NiAl₂ intermetallic (#139), (100)-oriented surface, 6.0 Å film; HSE03; work function φ 4.44 eV